montroydite (HgO) [Pnma], +0.75% uniaxial strain along [100]
functional: r²SCAN+D3(BJ)
lowest ω_opt(Γ) (< 0 if imaginary): 37.93 cm^-1